Simulation summary

formula  method  remark  alloy formation energy referenced to the Fm-3m phases of cobalt and platinum [meV/atom]
L10 CoPt  DFT-r2SCAN  doubtful  -142.1